We ran PET-MAD-S 1.6 (machine-learned potential) on Al replacing Pt (Al_Pt) in B2 Ca3 Pd1 Pt6 in C2/m (1 in 18) and found that its substitutional energy is 0.3 eV. When Pt replacing Cu (Pt_Cu) in Al1 Cu2 Ti1 in P6_3/mmc (1 in 16) is calculated with HSE06 hybrid DFT, the DOS within ~0.4 eV of EF is 0.327 states/eV per atom. When Zr replacing Hf (Zr_Hf) in Ge1 Hf1 Mo1 in P31m (1 in 9) is calculated with DFT (PBEsol), the DOS within ~0.4 eV of EF is 0.877 states/eV per atom. When the (110) surface of Ti3Co5Al2 in P4/mmm (4.1 Å film) is calculated with r2SCAN meta-GGA (remark: doubtful), the WF is 4.4 eV. We ran r2SCAN+rVV10 on a (110)-oriented surface of Hf2 Ir3 Mg1 in P4/mmm (8.9 Å film) (remark: doubtful) and found that its DOS within ~0.2 eV of EF is 0.463 states/eV per atom. We ran evGW0@r2SCAN on Sb2 Se2 Te1 in R-3m and found that its theoretical largest gap near EF is 0.436 eV and its theoretical E_LUMO − E_HOMO is 0.436 eV. We ran PET-MAD-S 1.6 (machine-learned potential) on a neutral vacancy on the Cu sublattice (V_Cu) in Cu1 Sc1 Y1 in P4/nmm (24-atom cell, from the pure elements) and found that its formation energy E_f is 1.1 eV. When the (100) surface of CsK2Au2 in Cmc21 (5.1 Å film) is calculated with PET-MAD-S 1.6 (machine-learned potential), the surface energy γ is 0.2 J m⁻². When Bi4 S1 Se1 in P-3m1 is calculated with BLYP, the DOS within ~0.4 eV of EF is 0.502 states/eV per atom. When Co1 Ni4 in I4/m is calculated with MEAM (force field), the mean atomic volume is 11 Å³ per atom. When As replacing P (As_P) in N1 O1 P1 in P3_2 (1 in 18) is calculated with DFT-LDA (remark: doubtful: it includes the strain energy of another functional's geometry), the substitutional energy is 3.9 eV. When Rh6 Sc5 Zr1 in Cmmm is calculated with DFT (PBEsol), the θD^el is 346.0 K. We ran HSE12s on Ga replacing Ge (Ga_Ge) (4-fold site) in Au4 Ge3 Mg1 Sr2 in C222 (1 in 9) and found that its DOS within ~0.4 eV of EF is 0.373 states/eV per atom. We ran vdW-DF2 on Ir substituting for Fe in quadruple perovskite YFe4Cu3O12 in Im-3 (1 in 8) and found that its DOS within ~0.4 eV of EF is 0.595 states/eV per atom, its spin polarization around the Fermi energy is -34.49 %, its total spin moment per cell is 7.843 μ_B and its largest single-site spin moment (m_max) is 1.162 μ_B. We ran MACE-MPA-0 (machine-learned potential) on Sb replacing Sn (Sb_Sn) in Mo6 Se8 Sn1 in R-3 (1 in 4) and found that its substitutional energy is 1.0 eV. We ran HISS+SOC on an isolated sheet of Si1 Te1 in Cmc2_1 (3 layers) and found that its conduction band minimum below the vacuum level is 3.7 eV.